Calculated properties

hydroxylated (-111) surface of monoclinic ZrO2 with 4.5 bridging OH groups per nm², surface Zr atom (bonded to 6 O, and to O of the adsorbate; 1.5 Å below the adsorbate-free surface's top heavy atom) beside intact adsorbed acetic acid, adsorbate coverage of 0.75 per nm² | r²SCAN+rVV10 (remark: at best metastable, as a reacted form is lower; a bond of the surface opens) | length of the shortest zirconium–oxygen bond: 2.09 Å | longest Zr–O bond: 2.28 Å | distance from surface Zr to the bonded O atom of the adsorbate: 2.22 Å